Computed values

polar orthorhombic (Pca21) HfO2 with Sc on 6.25% of the cation sites and compensating vacancies on 1.56% of the O sites, zero pressure, one Hf30Sc2O63 SQS by r2SCAN+rVV10 → Bader charge of Sc (average) 2.12 e, Bader charge of Hf (average) 2.73 e, Bader charge of O (average) -1.37 e
monoclinic HfO2 (P21/c) alloyed with Sc and Ta at 6.25% and 6.25% of the metal sites, respectively, zero pressure, one Hf28Sc2Ta2O64 SQS by r2SCAN+rVV10 → Bader charge of Sc (average) 2.13 e, Bader charge of Hf (average) 2.72 e, Bader charge of Ta (average) 3.04 e, Bader charge of O (average) -1.35 e
layered hexagonal (held flat) AlN with Sc on 41.7% of the cation sites, with the dopants filling adjacent basal planes in turn, stress-free, Al28Sc20N48 cell by r2SCAN+rVV10 → Bader charge of Sc (average) 1.88 e, Bader charge of Al (average) 2.50 e, Bader charge of N (average) -2.24 e
Sc,P-codoped polar orthorhombic Hf0.5Zr0.5O2 (Pca2₁) with 3.12% Sc and 3.12% P on the cation sites, zero pressure, one Hf15Zr15ScPO64 SQS by r2SCAN+rVV10 → Bader charge of Sc (average) 2.13 e, Bader charge of Hf (average) 2.73 e, Bader charge of Zr (average) 2.69 e, Bader charge of P (average) 3.83 e, Bader charge of O (average) -1.36 e
antipolar orthorhombic (Pbca) ZrO2 with Sc on 6.25% of the cation sites and compensating vacancies on 1.56% of the O sites, clamped to the polar phase's (111) plane at -3% biaxial strain, in its own lowest orientation, one quasi-random Zr30Sc2O63 cell by r2SCAN+rVV10 → Bader charge of Sc (average) 2.10 e, Bader charge of Zr (average) 2.68 e, Bader charge of O (average) -1.34 e
Sc-doped polar orthorhombic (Pca2_1) HfO2 with Sc on 6.25% of cation sites, compensating vacancies on 1.56% and uncompensated vacancies on 3.12% of the O sites, zero pressure, one Hf30Sc2O61 SQS by r2SCAN+rVV10 → Bader charge of Sc (average) 2.11 e, Bader charge of Hf (average) 2.64 e, Bader charge of O (average) -1.37 e
non-polar orthorhombic (Pbcn) Hf0.5Zr0.5O2 with Sc on 6.25% of the cation sites and Ta on 6.25% of the cation sites, stress-free, one quasi-random Hf14Zr14Sc2Ta2O64 cell by r2SCAN+rVV10 → Bader charge of Sc (average) 2.15 e, Bader charge of Hf (average) 2.73 e, Bader charge of Zr (average) 2.70 e, Bader charge of Ta (average) 3.05 e, Bader charge of O (average) -1.35 e
monoclinic Hf0.5Zr0.5O2 (P21/c) alloyed with Sc and Ta at 3.12% and 3.12% of the metal sites, respectively, zero pressure, one Hf15Zr15ScTaO64 SQS by r2SCAN+rVV10 → Bader charge of Sc (average) 2.13 e, Bader charge of Hf (average) 2.72 e, Bader charge of Zr (average) 2.68 e, Bader charge of Ta (average) 3.04 e, Bader charge of O (average) -1.35 e